{"compound": "H-terminated Si(111) (one H per surface Si atom)", "system": "etch step (*Si)GeBr3 + H2O(g) → *SiH + GeBr3(OH)(g) (H2O breaking the last Ge-Si back bond), lateral cell size: 1.15 nm²", "method": "r2SCAN+rVV10", "remark": "not checked against measurements", "adsorption energy before reaction (negative if bound) [eV]": -0.27, "reaction energy (from the separated reactants to the separated products) [eV]": 0.52, "reaction energy (from the separated reactants to the adsorbed products, before desorption) [eV]": 0.18, "desorption energy of the gaseous product [eV]": 0.33}
{"compound": "SiO2(101) surface (α-cristobalite) bearing 4.9 OH/nm² as single silanols", "system": "reaction O-H* + HfCp2Me2 → O-Hf(C5H5)2Me* + CH4 (first ligand exchange), 1.63 nm² simulation cell", "method": "r2SCAN+rVV10", "remark": "not checked against measurements", "adsorption energy before reaction (negative if bound) [eV]": -0.73, "reaction energy (from the separated reactants to the separated products) [eV]": -2.56, "reaction energy (from the separated reactants to the adsorbed products, before desorption) [eV]": -2.74, "desorption energy of the gaseous product [eV]": 0.18}